HfTaNbC3 [Imm2], -1.5% uniaxial strain along [100]; PBEsol+DMFT; largest lasting magnetic moment of any d shell in the paramagnetic regime: 0.095 μB; largest unscreened (instantaneous) d-shell local moment: 1.652 μB; quasiparticle mass enhancement: 1.026
Ag2CdSnSe4 [I-42m]; optB88-vdW (remark: without LO-TO splitting); top zone-centre optical mode: 206 cm-1
CsRb2TlCl4 [P2/m]; AK13 (remark: doubtful); harmonic mean of the directional hole effective masses: 3.534 m0
Y2ZnC [P63/mmc]; r2SCAN+SOC (remark: doubtful: it includes the strain energy of another functional's geometry); E_f: -0.3 eV atom⁻¹
Ag3TaS2Te2 [C2]; mBEEF; E_f: -0.3 eV atom⁻¹
CoNi3 [C2/m]; r2SCAN; total magnetic moment per atom: 1.0 μB/atom; vs experiment: Co0.25Ni0.75 (alloy, Fm-3m): saturation moment per atom = 0.89 μB
Mg3La2Cu [Pmm2]; r2SCAN; calculated electronic band gap: 0.0 eV
ZnPbGeO4 [Pmc21]; LDA; E_f: -1.2 eV atom⁻¹